Simulation summary

Compound; Space group; Case; Theory; Result; experiment
CsTlSn2O3; P213, no. 198; -; r2SCAN; "density 5.66 g/cm³; energy above competing phases 65 meV/atom; cohesive energy 3.84 eV/atom"; -
Lu2NiGe6; C2/m; (221) surface, no spin; r2SCAN; surface energy 1.16 J/m²; -
Na2SnS3; C2/m, no. 12; -; r2SCAN+rVV10; "density 3.48 g/cm³; energy above competing phases -58 meV/atom; cohesive energy 3.54 eV/atom"; Na2SnS3 (α (low-temperature), monoclinic, C2/c): density 3.39 g/cm³ (experimental density)
CrPt4Ga2; P2/m; -; r2SCAN; net moment 0.00 μB per atom; -
GeSeS; C2/c, no. 15; scheme: MBD-FI, parts: layers; HSE06+MBD-FI (on r2SCAN+D4's structures); exfoliation energy in HSE06+MBD-FI 11.3 meV/Å²; -
barium ruthenium trioxide; P321, no. 150; -; r2SCAN; energy of formation -2.03 eV per atom; -
(10-12) NiAs-type molybdenum mononitride surface; P63/mmc, no. 194; -; r2SCAN; surface energy 2.22 J/m²; -
Lu12Zr10O34(BO4)(PO4); Cm; (10-1) surface; r2SCAN; surface energy 1.20 J/m²; -
Cd3Te2Cl2; Amm2, no. 38; -; G0W0 from r2SCAN (with r2SCAN's spin-orbit coupling added); "calculated least direct gap by G0W0 with spin-orbit coupling 2.19 eV; calculated excess of the least direct gap over the band gap by G0W0 with spin-orbit coupling 0.02 eV"; -
Ni15Pt16Be32; I4mm; no spin; r2SCAN; "density 11.13 g/cm³; cohesive energy 5.11 eV/atom; states at Fermi level 0.27 per eV per atom"; -
Al2SbAs; Pmn21, no. 31; -; HSEsol; volume 25.5 Å³ per atom; -
Ta3Ru; P4/mmm; interstitial H; r2SCAN; "binding energy of one added H atom -0.10 eV; volume that one added H atom takes up 3.3 Å³; change of the cell's net moment with one H atom added 0.00 μB"; -
RbSc4As2Te3; P-6m2; -; r2SCAN; "density 5.04 g/cm³; energy above competing phases 46 meV/atom; cohesive energy 4.42 eV/atom; states at Fermi level 0.34 per eV per atom"; -
Ag2CuPS4; P-421m, no. 113; -; HSE06; calculated band gap 2.30 eV; -
CaAg2O4; I41/a; -; r2SCAN; energy of formation -1.11 eV per atom; -
Zr2BeGe3Se; P4/nmm, no. 129; -; r2SCAN; "shear modulus 80 GPa; Young's modulus 195 GPa"; -